Q: What does harmonic transition-state theory on RPBE//rev-vdW-DF2 give for the decomposition of surface-bound SiF₂ to surface-bound SiF and F on Mo(110) with 10.7 coadsorbed O atoms per nm² (simulation cell of 1.12 nm² in the surface plane) (remark: the layer has a lower arrangement that the search missed; the layer rearranges into a higher form than its reference, and a lower one may exist)?
A: The 300 °C reverse rate constant per site at unit coverages, log10(k/s⁻¹) is 2.6.

Q: What does PBEsol ΔSCF on r2SCAN+rVV10 geometries give for a Cl atom (bonded to B, and to Hf of the surface) of intact adsorbed BCl3 on a-HfO₂ with OH coverage of 6.7 nm⁻² (θ = 0.84 nm⁻²) (remark: its lab check passed, but had no case like this; one small patch, and a learned potential made the glass; a bond of the surface opens)?
A: The BE(Cl 2p3/2) relative to E_vac of the surface prior to adsorption (single-line experimental calibration) is 203.55 eV.

Q: What does unimolecular rate theory on CCSD(T)//PBE0-D3(BJ) give for gaseous cyclo[CH2CH2CH2CH2CH2CH2CH2CH2] (10 Pa in 100 Pa N₂) (remark: the same calculation in ωB97M-V missed its lab check on main-group rates; faster routes may be missing)?
A: The log10(k_max / s⁻¹) for total one-step unimolecular decomposition at 100 °C, with k_max an upper bound is -37.6, the log10(k_max / s⁻¹) for total one-step unimolecular decomposition at 200 °C, with k_max an upper bound is -26.0, the log10(k_max / s⁻¹) for total one-step unimolecular decomposition at 300 °C, with k_max an upper bound is -18.3, the log10(k_max / s⁻¹) for total one-step unimolecular decomposition at 400 °C, with k_max an upper bound is -13.0 and the conservative (lower-bound) decomposition temperature, total one-step unimolecular rate of 0.01 s⁻¹ is 770 °C.

Task: estimate the RPBE on rescaled r2SCAN geometries result for an interstitial oxygen atom paired with a substitutional phosphorus atom on the aluminum site in aluminum [Fm3̄m, cubic] (supercell, N_sites = 108) (remark: not checked against measurements; takes r2SCAN's k-mesh correction, which is too large for this functional).
Answer: maximum binding energy among the configurations examined (attraction positive) 0.117 eV

Q: What does optB88-vdW//rev-vdW-DF2 give for the dissociation step Zn(C₂H₅)(a) → Zn(a) + C₂H₅(a) on ruthenium (0001) (remark: this method puts whole depositions too far uphill)?
A: The ΔE_rxn (species adsorbed separately) is -0.29 eV.

Task: estimate the r2SCAN + dilute-defect thermodynamics result for ZrAl [Cmcm, orthorhombic] (Zr-rich by 0.2 at.%) (remark: this method missed its lab check on diffusion in compounds; a lower path may exist).
Answer: effective activation energy for diffusion via Al vacancies along the b axis at 300 °C (formation + migration) 6.45 eV, Q_eff ∥ b (300 °C, Al antisite-vacancy pair, formation + migration) 8.20 eV, Q_eff ∥ b (300 °C, Zr antisite-vacancy pair, formation + migration) 3.56 eV and Q2V,eff (∥ b, 300 °C), E_f,2V + Em,2V 6.62 eV

Task: estimate the DFT (r2SCAN) result for Sn-substituted Si₃Ge (P-4m2, 6.25% of Ge atoms replaced, dopant density 7.5×10²⁰ cm⁻³) (ordered alloy, periodic dopants in charge state q = 0, undoped lattice parameters from r2SCAN, w/o SOC) (remark: not checked against measurements).
Answer: no. of free carriers per dopant (host conduction or valence band) 0.00

Task: estimate the DFT (r2SCAN) result for LaCu2Ge2 [I4/mmm].
Answer: unit-cell parameter a 4.219 Å and lattice parameter c 10.158 Å
In the lab, it shows a = 4.265, c = 10.17 Å (CeAl2Ga2 type).

Task: estimate the r2SCAN+rVV10 result for the removal of one surface atom as H2O(g) on initially bare amorphous InGaZnO4, after adsorbing 12.0 HF per nm² (1.16 nm² cell) (remark: not checked against measurements; a rebuilt layer, which a real surface needn't reach; an upper bound; one patch of a glass that a learned potential made).
Answer: lowest-energy removal cost among the sites examined, any ligands taken off the surface 1.16 eV

Q: What does hybrid DFT (HSE06) give for C on O's site next to a vacancy of O in bixbyite In2O3 [Ia-3] (in its lowest form at each charge) (remark: not checked against measurements)?
A: The hydrostatic strain-induced shift in formation energy for charge state q = 0 at ΔV/V = -1.5% is 139 meV, the hydrostatic strain-induced shift in formation energy for charge state q = 0 at ΔV/V = +1.5% is -145 meV, the strain-induced change in formation energy of the defect in charge state 0, most favourable orientation, (001) biaxial strain of -2% is 68 meV, the strain-induced change in formation energy of the defect in charge state 0, most favourable orientation, (001) biaxial strain of +2% is -345 meV, the strain-induced shift in formation energy for the lowest-energy defect orientation, uniaxial stress along [110], -1% strain, q = 0 is 6 meV and the strain-induced shift in formation energy for the lowest-energy defect orientation, uniaxial stress along [110], +1% strain, q = 0 is -62 meV.

Q: What does transition-state theory on ωB97M-V//r2SCAN+rVV10 give for the reaction GeH4(g) → GeH3* + H* (dissociative adsorption; GeH3 goes to the Al rest atom and H to the Al adatom) at an adatom and the nearest rest atom (bare Al and bare Al) on clean AlN(0001)-2×2 with Al adatoms (1.00 nm² cell) (remark: r2SCAN+rVV10 missed its lab check on barriers; one fragment hasn't reached its own site)?
A: The log10 of the gas-surface reaction rate in s⁻¹ per free site at a reactant gas pressure of 1 Torr and 1100 °C is 4.0, the log10 of the gas-surface reaction rate in s⁻¹ per free site at a reactant gas pressure of 1 Torr and 1350 °C is 3.9, the log10 of the gas-surface reaction rate in s⁻¹ per free site at a reactant gas pressure of 1 Torr and 1600 °C is 3.9, the log10 of the rate constant in s⁻¹ from the adsorbed state at 1100 °C is 11.1, the log10 of the rate constant in s⁻¹ from the adsorbed state at 1350 °C is 11.3 and the log10 of the rate constant in s⁻¹ from the adsorbed state at 1600 °C is 11.4.

Q: What does hybrid DFT (HSE06) give for the Hᵢ-Al_Si associate in sinoite (disilicon dinitride oxide) (charge +1, spin 1/2, about C1 symmetry, nucleus: Si with 1 O at 1.60 Å and 3 N at 1.70 to 1.77 Å, 1.77 Å from the atom with the most spin) (remark: the isotropic part lacks core polarization)?
A: The weakest principal silicon-29 hyperfine coupling is 23.8 MHz, the intermediate-magnitude principal value of the ²⁹Si hyperfine tensor is 24.3 MHz and the ²⁹Si A-tensor eigenvalue of greatest magnitude is 24.6 MHz.

Task: estimate the scalar-relativistic r2SCAN result for a two-atom system of uncharged Zn and Ge in free space (lowest state found, E_int/Vnn, with Vnn the nuclear repulsion energy) (remark: not checked against measurements).
Answer: screening function of the repulsive pair potential at 2 Å -3.77e-05 and screening function of the repulsive pair potential at 2.2 Å -0.000142

Task: estimate the transition-state theory on rev-vdW-DF2//r2SCAN+rVV10 result for the reaction BH2* → BH* + H* (decomposition of an adsorbed fragment; the group's H moves to a surface Ge atom that is two bonds from its site, and its B atom bonds to a surface Ge atom that is bonded to its site) at the two atoms of one dimer (Ge-BH2 and Ge-H) on otherwise adsorbate-free Ge(001)-2×1 at −3.0% in-plane strain (2.41 nm² slab cell) (remark: r2SCAN+rVV10 missed its lab check on barriers; the surface rearranged as it relaxed).
Answer: base-10 logarithm of the barrier-crossing rate constant in s⁻¹ at 300 °C 0.4, base-10 logarithm of the barrier-crossing rate constant in s⁻¹ at 400 °C 2.3 and base-10 logarithm of the barrier-crossing rate constant in s⁻¹ at 500 °C 3.7

Task: estimate the HSE06-D3(BJ)//r2SCAN+rVV10 result for the reaction O-H* + Hf(NMe2)4 → O-Hf(NMe2)3* + HNMe2 (Hf(NMe2)4 = tetrakis(dimethylamido)hafnium) at a full inhibitor layer of 1,3-dimethylimidazol-2-ylidene (bound by IMe + H* → C5H9N2*; 0.7 per nm²) on amorphous SiO2 with 4.1 OH per nm² (1.45 nm² cell) (remark: not checked against measurements; one patch of a glass that a learned potential made; the slab has a lower form).
Answer: reaction energy with the products still adsorbed, referenced to the separated reactants -2.12 eV and ΔE_rxn (separated reactants → separated products) -2.06 eV

Q: What does transition-state theory on r2SCAN+rVV10 give for the reaction Ru(tmm)(CO)3 → Ru(tmm)(CO)2* + CO (Ru(tmm)(CO)3 = tricarbonyl(trimethylenemethane)ruthenium) on native copper oxide modeled as Cu₂O(100) with 5.6 bridging OH nm⁻² (cell footprint 1.43 nm², gas pressure set to 10 Pa) (remark: this method missed its lab check on sticking probabilities; the saddle may be that of another motion)?
A: The log10 of the net rate per site in s⁻¹ at 150 °C, ignoring competing reactions is -7.5, the log10 of the net rate per site in s⁻¹ at 250 °C, ignoring competing reactions is -6.3, the log10 of the net rate per site in s⁻¹ at 350 °C, ignoring competing reactions is -5.5 and the log10 of the net rate per site in s⁻¹ at 450 °C, ignoring competing reactions is -4.9.

Task: estimate the r2SCAN+rVV10 result for substitutional Al on the Hf site paired with one oxygen vacancy at the head-to-tail 90° (011) domain wall in Pca2₁ Hf₀.₅Zr₀.₅O₂ (a twin that exchanges b and c, by the operation (a,c,b), cations ordered in planes that alternate along a, charge +1, defect at (0, 0, 0) and (0.25, -0.25, -0.25) of the non-polar parent's cell, 3-fold O site, one defect per 75 Å² of wall, wall moving with oxygen staying in its cation tetrahedron) (remark: not checked against measurements).
Answer: Eb of the pristine domain wall (same wall area) 0.067 eV

Task: estimate the LDA on r2SCAN+rVV10 geometries result for a free-standing (111) film of 5 cation layers cut from polar orthorhombic (Pca21) ZrO2 (polar axis c, at +1.5% biaxial strain, bare) (remark: not checked against measurements; includes the effect of the field from its faces' net charge).
Answer: slab excess energy over the equally strained bulk, divided by the combined area of both faces 1.527 J m⁻² and energy relative to the unstrained bulk monoclinic (P21/c) phase 526.8 meV per cation

Task: estimate the r2SCAN+rVV10 result for Y-doped layered hexagonal Zn₀.₆₇Mg₀.₃₃O with charge-compensating cation vacancies (Y on 4.17%, vacancies on 2.08% of cation sites), layers held flat (0 GPa, Zn₂₉Mg₁₆Y₂O₄₈ quasirandom supercell, single configuration).
Answer: effective coordination number (ECN) of O 4.5 and mean bond length around O 2.039 Å

Q: What does DFT (r2SCAN) give for an O atom (neighbours Zn at 1.96 Å (which has 3 O), Zn at 1.99 Å (4 O), Zn at 2.03 Å (4 O), Zn at 2.28 Å (5 O); 6.05 Å from the defect) at an O vacancy holding one H (charge 0; as H on metal; the missing O was bonded to 1 In and 2 Zn; nearest metals Zn at 1.8 Å, In at 2.2 Å, Zn at 2.5 Å, Zn at 2.8 Å and Zn at 3.0 Å) in a-InGaZnO (In:Ga:Zn = 1:3:6) (remark: a learned potential made the glass; it may ionize in a larger cell; this form is never the stable one in HSE06)?
A: The atomic s spin population ρs in the PAW sphere is 0.005 electrons and the atomic p spin population (PAW sphere) is 0.031 electrons.

Task: estimate the ωB97M-V/SMD//B3LYP-D4 with no outer waters result for the [Si(C₃H₅O₃)(OH)₃] species in an aqueous medium (tetrahedral, singlet, ligand bound by 1 alcohol O, protonated at carboxyl O; ligand, in any protonation state: L-lactate).
Answer: Wiberg bond order from Si to the ligand's alcohol O 0.70, lowest Si–OH WBI 0.75 and max. WBI(Si–OH) 0.76

Q: What does r2SCAN+rVV10 give for Ti-doped polar orthorhombic Hf₀.₅Zr₀.₅O₂ (Pca2₁) with Ti on 6.25% of cation sites ((111) film, εxx = εyy = -1%, single SQS cell (Hf₁₅Zr₁₅Ti₂O₆₄))?
A: The unit-cell volume per cation site is 32.80 Å3, the average polar distortion amplitude per anion, measured from the fluorite positions is 0.293 Å and the average in-plane stress (positive = tensile, negative = compressive) is -4.1 GPa.

Q: What does PW6B95-D3(BJ)//ωB97X-D3(BJ) give for the formation of Mo(SiH₃O)(OH)F₂ from MoO₂F₂ and SiH₄ via gas-phase addition (remark: not checked against measurements)?
A: The ΔH‡(298 K) relative to separated reactants on the singlet surface is 153.6 kJ/mol.

Task: estimate the hybrid DFT (HSE06) result for the point defect Ru_Ga in zincblende gallium(III) arsenide (total magnetization (μB): 0 for q = +1, 1 for q = 0) (remark: such barriers missed their lab check, and real ones can be far lower).
Answer: electron capture barrier from Marcus theory (initial charge state +1) 0.49 eV, classical hole-capture energy barrier from the crossing of the configuration-coordinate curves, initial charge 0 0.38 eV and hole capture barrier from Marcus theory (initial charge state 0) 0.28 eV